Pt2IrSi3 in P4/mmm was studied in DFT-LDA, where its volume equals 13.7 Å^3/atom.